An O atom (in CO2; bonded to C, and to Si of the surface) of reacted CO2 (turned into C2H3O2 (with CH3 from the slab, on Si)) on amorphous SiO₂ surface with Si-CH₃ species at an areal density of 4.1 nm⁻² (coverage 0.69 × 10¹⁴ cm⁻²) was studied in r2SCAN ΔSCF on r2SCAN+rVV10 geometries (remark: its lab check passed, but had no case like this; one small patch, and a learned potential made the glass; other products may be lower), where its O 1s core-level binding energy (CLBE, from the surface's pre-adsorption vacuum level, aligned to one measured peak) equals 537.92 eV, its O 1s binding energy shift relative to the substrate peak equals 0.59 eV, its O 1s initial-state shift vs. the substrate line equals 0.56 eV and its screening component of the substrate-referenced oxygen 1s binding-energy shift equals 0.03 eV.